DFT results

Formula & Space group & Case & Method & Remark & Result \\
\hline
4H-SiC & P63mc & B on C's site next to a vacancy of Si, on the hexagonal site of Si and the quasi-cubic site of C, net spin 2 μB at charge -1 and 1 μB at charge -2 & HSE06 & the same atoms are lower as another defect; such energies were too low in their lab check & vertical emission energy for recombination of a conduction band electron with the defect in charge state -1 0.44 eV; vertical excitation energy from the defect level to the CBM, initial charge state -2 1.11 eV; E$_{em}$^vert (h⁺ capture, initial q = -2) 2.03 eV; vertical absorption energy for exciting a valence band electron to the defect at charge -1 2.70 eV \\
Rh(acac)3 → Rh(CH$_{3}$C(O)CHC(CH$_{2}$)O)(acac)2 + H (reactant and products adsorbed on Rh(100)) & - & acac: acetylacetonate & rev-vdW-DF2 & this method missed its lab check & reaction barrier measured from the adsorbed reactant 0.38 eV; apparent activation energy relative to the gas-phase reactant -2.48 eV \\
clean (0001) surface of ruthenium & - & one impact of a neutral 75 eV Ar atom, 0 K slab, normal-incidence trajectory whose line lies 0.77 Å from one Ru at the top and 1.30 Å from another Ru 2.0 Å under the top, taken at the projectile's force maximum & r²SCAN & not checked against measurements; one trajectory, not a mean & relative potential energy (reference: substrate at rest, projectile far from the surface) 37.42 eV \\
gallium zinc oxide (amorphous, 1 Ga per 1 Zn) & - & Ga atom (with a share of the trapped electrons; neighbours O at 1.86 and 1.94 Å; H at 1.59 Å; nearest metal Zn at 2.39 Å; 1.39 Å from the defect) at an O vacancy with one H 2.4 Å away (charge -1; as H on metal; the missing O was bonded to 1 Ga and 2 Zn; the metals nearest to the vacant site are Ga at 1.4 Å, Zn at 1.6 Å, Zn at 1.7 Å, Ga at 3.3 Å and Ga at 3.4 Å) & HSE06 ΔSCF on r²SCAN geometries & not checked against measurements; a learned potential made the glass; metals trap two of the electrons; without the cell's charged background, about 0.2 eV higher per unit of positive charge & ΔBE(Ga 2p) relative to the Ga mean in the defect-free film -0.25 eV \\
hexagonal B2 Zr1 & No. 191 & Ta diffusing interstitially & optB86b-vdW on r²SCAN geometries & not checked against measurements & in-plane migration barrier, (001) plane 1.69 eV; upper bound on the migration barrier for three-dimensional diffusion 2.07 eV \\
hydroxylated α-Al2O3(0001), with 15.3 bridging OH per nm² & - & band of the umbrella of CH3 bonded to Si (3 modes per cell) at the reacting site before the step O-SiMe3* + AlMe3 → O-AlMe2* + SiMe4 (earlier: SiMe3(NMe2) binds at O-H and loses NMe2 as HNMe2), 1.4 nm² cell & rev-vdW-DF2 & such values missed their lab check in r2SCAN+rVV10 & intensity-weighted band centre (harmonic) 1217 cm-1 \\
monoclinic ZrO$_{2}$ & - & Ti at the Zr position paired with F at the O position, charge -1, spin 1, on the O site with 3 Zr at a mean 2.09 Å, about C1 symmetry, nucleus: O with 2 Zr at 1.99 to 2.07 Å and 1 Ti at 2.14 Å, 2.14 Å from the atom with the most spin & HSE06 & - & isotropic part of the ¹⁷O hyperfine tensor 3.66 MHz; ¹⁷O anisotropic HFCC A$_{aniso}$ (A∥ = A$_{iso}$ + 2A_aniso) 0.38 MHz; e²qQ/h for ¹⁷O -0.59 MHz; η$_{EFG}$ 0.79; spin density integrated over the atom's Voronoi cell 0.038 electrons; l = 0 projected spin population in the atom's PAW sphere -0.001 electrons \\
clean (111) face of In$_{2}$O$_{3}$ in the bixbyite structure & - & etch step *OH + *OH → *O + H2O(g) (H2O forming from OH and a neighbouring OH; once the site has reacted with 2 HF), simulation cell of 1.78 nm² & r²SCAN+rVV10 & charges from the smooth valence density & AIM atomic charge of the reacting H at the TS geometry 0.65 e \\